First-principles data

## In₃AlGaPAs₄ (#5), -4.5% (100) biaxial strain
HSE06 results
volume per atom: 24.2 Å³ per atom